Computed values

formula  space group  functional  calculated band gap [eV]
Ni3Fe4(PO4)6  P-1  HSE  3.51